HSE06 run on 4H-SiC [P63mc], Co-on-C substitution, substitutional site 2a, coordination number 4 with Si ligands, mean bond length at the site 1.89 Å (remark: less sure for a partly filled d or f shell; the host's gap may be too narrow; this method missed its lab check) finished: (2+/+) CTL above the VBM = 0.75 eV, (2+/+) CTL below the CBM = 2.39 eV
ωB97X-D3(BJ) run on gaseous MoO2⁻, quartet, anion of: molybdenum dioxide finished: Mo–O distance (center to ligand) = 1.736 angstrom, oxygen–molybdenum–oxygen angle = 131 deg
r²SCAN + SOC + Boltzmann transport with a constant mean free path run on orthorhombic CuTe, r2SCAN-relaxed structure, a < b < c (remark: not checked against measurements; without dispersion, so weakly bound layers or chains may lie too far apart; the lattice has imaginary phonons at 295 K in one or more functionals) finished: transverse orbital magnetoresistance Δρ/ρ at Bλ = 100 T nm (averaged over three axes) = 0.95 %, transverse orbital magnetoresistance Δρ/ρ at Bλ = 1000 T nm (averaged over three axes) = 33 %, longitudinal orbital magnetoresistance Δρ/ρ at Bℓ = 100 T nm, averaged over three axes = 0.93 %, longitudinal orbital magnetoresistance Δρ/ρ at Bℓ = 1000 T nm, averaged over three axes = 19 %
r²SCAN + defect scattering theory run on Ir [Fm-3m], Rh substitutional (remark: spin-orbit coupling would change it) finished: specific residual resistivity (dilute limit) = 0.181 μΩ cm per at.%